Calculated properties

formula	symmetry	case	theory	density of states N(E) averaged over approximately E_F ± 0.4 eV [states/eV per atom]
Ca3Ir2B	C2/c	neutral boron monovacancy (VB), 24-atom simulation cell	r²SCAN	0.421